First-principles data

intermetallic CaTaIr (P4/nmm) / PET-MAD-S 1.6 (machine-learned potential) (remark: without LO-TO splitting) / highest-frequency Γ mode without LO–TO splitting 207 cm-1
intermetallic Y2Pt3Cu (P6_3/mmc) / GGA-PBEsol (remark: without LO-TO splitting) / highest-frequency Γ mode without LO–TO splitting 257 cm-1
MgNiSi (Pnma) / MACE-MPA-0 (machine-learned potential) (remark: without LO-TO splitting) / highest-frequency Γ mode without LO–TO splitting 338 cm-1
Fe6ZrGe4 (R-3m) / PET-OMat-S (machine-learned potential) (remark: not the ground state; without LO-TO splitting) / highest-frequency Γ mode without LO–TO splitting 310 cm-1
Ga2AlPAs2 (Imm2) / PET-OMat-S (machine-learned potential) (remark: without LO-TO splitting) / highest-frequency Γ mode without LO–TO splitting 400 cm-1
palladium copper antimonide Pd5Cu2Sb (I4/mmm) / SevenNet-0 (machine-learned potential) (remark: doubtful: it relaxed to a cell whose proportions differ from the given one's by over 8%; without LO-TO splitting) / highest-frequency Γ mode without LO–TO splitting 187 cm-1
SrMg4 (I4/m) / GGA-PBEsol (remark: without LO-TO splitting) / highest-frequency Γ mode without LO–TO splitting 278 cm-1
CaMg2P2O8 (P-3) / GGA-PBEsol (remark: without LO-TO splitting) / highest-frequency Γ mode without LO–TO splitting 1173 cm-1
Cs2PbCl2Br2 (I4/mmm) / GGA-PBEsol (remark: without LO-TO splitting) / highest-frequency Γ mode without LO–TO splitting 155 cm-1
manganese zinc carbide Mn2ZnC (R-3m) / GGA-PBEsol (remark: without LO-TO splitting) / highest-frequency Γ mode without LO–TO splitting 662 cm-1
intermetallic FeCo3Ni8 (P-31m) / GGA-PBEsol (remark: without LO-TO splitting) / highest-frequency Γ mode without LO–TO splitting 305 cm-1
CaTiIr2Ge (I-4m2) / GGA-PBEsol (remark: without LO-TO splitting) / highest-frequency Γ mode without LO–TO splitting 297 cm-1
InAlS2 (I4/mcm) / PET-MAD-S 1.6 (machine-learned potential) (remark: without LO-TO splitting) / highest-frequency Γ mode without LO–TO splitting 516 cm-1
SrPtCuAs2 (P4/nmm) / GGA-PBEsol (remark: without LO-TO splitting) / highest-frequency Γ mode without LO–TO splitting 217 cm-1
intermetallic Hf4RhCu (P4/mmm) / GGA-PBEsol (remark: without LO-TO splitting) / highest-frequency Γ mode without LO–TO splitting 172 cm-1
chromium rhodium nitride Cr2RhN (R3m) / MACE-MPA-0 (machine-learned potential) (remark: without LO-TO splitting) / highest-frequency Γ mode without LO–TO splitting 438 cm-1
intermetallic LaRuSn (C2/m) / GGA-PBEsol (remark: without LO-TO splitting) / highest-frequency Γ mode without LO–TO splitting 229 cm-1
intermetallic NbWMo2 (F-43m) / GGA-PBEsol (remark: without LO-TO splitting) / highest-frequency Γ mode without LO–TO splitting 248 cm-1
intermetallic Sr4CaZn (P4/mmm) / r²SCAN (remark: without LO-TO splitting) / highest-frequency Γ mode without LO–TO splitting 125 cm-1
intermetallic TiRhPtAu (I-4m2) / GGA-PBEsol (remark: without LO-TO splitting) / highest-frequency Γ mode without LO–TO splitting 214 cm-1
cesium rubidium yttrium selenide CsRbY2Se4 (P-6m2) / SevenNet-0 (machine-learned potential) (remark: without LO-TO splitting) / highest-frequency Γ mode without LO–TO splitting 196 cm-1
magnesium copper indium telluride MgCuInTe3 (Cm) / PET-OMat-S (machine-learned potential) (remark: without LO-TO splitting) / highest-frequency Γ mode without LO–TO splitting 248 cm-1
Ti8C2N (C2/m) / MACE-MPA-0 (machine-learned potential) (remark: without LO-TO splitting) / highest-frequency Γ mode without LO–TO splitting 573 cm-1
intermetallic IrPtNi3Al5 (P4mm) / SevenNet-0 (machine-learned potential) (remark: without LO-TO splitting) / highest-frequency Γ mode without LO–TO splitting 340 cm-1